Calculated properties

Compound; Space group; System; Functional; Result
rhombohedral ScLaSe2; R-3m; (11-20) surface, film thickness 7.9 Å; GGA-PBEsol; surface energy 0.95 J/m²
tetragonal Mo4WNb5; P4/mmm; (101) surface, film thickness 12.5 Å; BEEF-vdW; work function 3.84 eV